ZnO, K replacing Zn, charge 0, spin 1/2, about Cs symmetry, nucleus: Zn with 4 O at 1.96 to 1.99 Å, 3.34 Å from the atom with the most spin, mean of 2 alike; DD-PBE0 on HSE06 geometries (remark: the isotropic part lacks core polarization); isotropic ⁶⁷Zn hyperfine coupling a -1.14 MHz; axial ⁶⁷Zn hyperfine coupling b (A∥ = a + 2b) 0.08 MHz